At the HSE06 on r²SCAN geometries level, an In atom (bonded to 5 O; 3.16 Å from the defect) at an O vacancy holding two H (charge 0; as two H on metals; the missing O was bonded to 4 In; nearest metals In at 2.1 Å, In at 2.4 Å, In at 2.7 Å, In at 2.8 Å and In at 3.5 Å) in amorphous In₂O₃ (a-In₂O₃) (remark: such values missed their lab check, which had only other elements; a learned potential made the glass; includes a lasting rearrangement of the glass) shows a ¹¹⁵In nuclear quadrupole coupling constant (C_Q) of 266 MHz. According to r²SCAN+rVV10, a freestanding ZrO₂ membrane with (110) faces and 6 cation layers, derived from the tetragonal P42/nmc polymorph (O exchanged for NH on both surfaces at 2 per 26 Å² each, indexed to lattice parameters 3.6, 3.6 and 5.2 Å) (remark: not checked against measurements; it may have no barrier to the lower form; only metastable) has a surface stress component parallel to the 5.08 Å lattice vector (positive = tensile) of -0.48 N/m, a surface stress in the in-plane direction orthogonal to the 5.08 Å edge of the surface cell (positive values tensile) of 1.67 N/m and an absolute off-diagonal component of the surface stress tensor, with one axis along the 5.08 Å cell edge of 0.04 N/m. According to transition-state theory on r²SCAN+rVV10, the ligand transfer F* + HI → I* + HF, which hands I to a top Zn atom (originally bonded to 4 F and 1 O) on fluorinated ZnO(101̄0) in the wurtzite structure, 11.9×10¹⁴ F/cm² (A = 1.34 nm² per surface cell) (remark: this method missed its lab check on barriers; the surface is metastable, as it has a lower form) has a log10 of the rate constant (s⁻¹) from the adsorbed state at 150 °C of 11.7, a log10 of the rate constant (s⁻¹) from the adsorbed state at 250 °C of 11.7 and a log10 of the rate constant (s⁻¹) from the adsorbed state at 350 °C of 11.8. At the HSE06 (partly with r²SCAN force constants) + T-matrix level, substitutional Ce on the Al site in w-aluminium nitride (in the q = +1 charge state) (remark: not checked against measurements; the defect's scattering is probably a little low; a weak resonance can come from the cell's size) shows a frequency of resonant phonon scattering of 2.8 THz.